Simulation summary

| Compound | System | Theory | Remark | Isotropic ⁷⁵As hyperfine coupling a [MHz] | Axial ⁷⁵As hyperfine coupling b (A∥ = a + 2b) [MHz] |
|---|---|---|---|---|---|
| GaAs (gallium monoarsenide) | (O_As + B_Ga) complex, charge 0, spin 1/2, about C3v symmetry, nucleus: As with 1 B at 2.06 Å and 3 Ga at 2.47 to 2.49 Å, 2.06 Å from the atom with the most spin, mean of 3 alike | r2SCAN on HSE06 geometries | this charge is never the stable one; the isotropic part lacks core polarization; in a test radical the isotropic part was over 25% off the all-electron value | -17.2 | 4.89 |